First-principles data

## rhombohedral LaGaO₃(112̄0) surface (#167), 2 O termination above O, from the bulk band edges
r²SCAN results
ionization energy: 6.69 eV